{"formula": "monoclinic HfO2", "sg": "P21/c", "case": "interstitial Fe", "xc": "r²SCAN", "remark": "this charge state isn't settled", "QTAIM charge of the Fe atom with the defect in the +2 charge state [e]": 1.16, "QTAIM charge of the Fe atom with the defect in the +1 charge state [e]": 0.90}
{"formula": "3C-carborundum", "sg": "F-43m", "case": "Fe_i", "xc": "r²SCAN", "QTAIM charge of the Fe atom with the defect in the +2 charge state [e]": 0.21, "QTAIM charge of the Fe atom with the defect in the 0 charge state [e]": 0.09}
{"formula": "hafnium zirconate", "sg": "Cmmm", "case": "Fe_Hf", "xc": "r²SCAN", "QTAIM charge of the Fe atom with the defect in the +1 charge state [e]": 2.01, "QTAIM charge of the Fe atom with the defect in the 0 charge state [e]": 1.98, "QTAIM charge of the Fe atom with the defect in the -1 charge state [e]": 1.92, "QTAIM charge of the Fe atom with the defect in the -2 charge state [e]": 1.49, "QTAIM charge of the Fe atom with the defect in the -3 charge state [e]": 1.32}
{"formula": "romarchite (tin(II) oxide)", "case": "Fe_Sn", "xc": "r2SCAN+rVV10", "QTAIM charge of the Fe atom with the defect in the 0 charge state [e]": 1.32}
{"formula": "alpha-quartz germanium(IV) oxide", "case": "Fe_Ge", "xc": "r²SCAN", "QTAIM charge of the Fe atom with the defect in the +2 charge state [e]": 1.96, "QTAIM charge of the Fe atom with the defect in the +1 charge state [e]": 1.95, "QTAIM charge of the Fe atom with the defect in the 0 charge state [e]": 1.91, "QTAIM charge of the Fe atom with the defect in the -1 charge state [e]": 1.84}
{"formula": "MgAl2O4 spinel", "sg": "Fd-3m", "case": "Fe on Mg's site", "xc": "r²SCAN", "QTAIM charge of the Fe atom with the defect in the +2 charge state [e]": 1.85, "QTAIM charge of the Fe atom with the defect in the +1 charge state [e]": 1.81, "QTAIM charge of the Fe atom with the defect in the 0 charge state [e]": 1.39, "QTAIM charge of the Fe atom with the defect in the -1 charge state [e]": 0.78}
{"formula": "FeSi-type ruthenium monosilicide", "sg": "P2_13", "case": "Fe_i", "xc": "r²SCAN", "QTAIM charge of the Fe atom with the defect in the +2 charge state [e]": -1.18, "QTAIM charge of the Fe atom with the defect in the +1 charge state [e]": -1.14, "QTAIM charge of the Fe atom with the defect in the -1 charge state [e]": -1.10, "QTAIM charge of the Fe atom with the defect in the -2 charge state [e]": -1.25}
{"formula": "BN", "sg": "F-43m", "case": "Fe on B's site", "xc": "r²SCAN", "remark": "this charge state isn't settled", "QTAIM charge of the Fe atom with the defect in the 0 charge state [e]": 1.49}